Calculated properties

## clean W(110) surface versus an a-SiO2 surface with 4.1 OH groups per nm², initial uptake of HfCl4 after the inhibitor thiophene (100 Pa; a full layer wherever it stays), precursor at 10 Pa
transition-state theory on rev-vdW-DF2//r2SCAN+rVV10 (no better than guessing on published processes) results
remark: this method missed its lab check on sticking probabilities; first steps on ideal surfaces, not a film's selectivity; one patch of a glass that a learned potential made; the limits are for a further step that takes 1 s or no time; the slab has a lower form; this approach missed its lab check on selectivity; uptake on W(110) is rough
log10 uptake-rate ratio, W(110) over SiO2, at 150 °C (lower bound): -13.3
log10 uptake-rate ratio, W(110) over SiO2, at 250 °C (lower bound): -13.8
log10 uptake-rate ratio, W(110) over SiO2, at 350 °C (lower bound): -13.8
upper bound on log10 of the uptake-rate ratio, W(110) to SiO2, at 150 °C: -0.5
upper bound on log10 of the uptake-rate ratio, W(110) to SiO2, at 250 °C: -0.8
upper bound on log10 of the uptake-rate ratio, W(110) to SiO2, at 350 °C: -0.7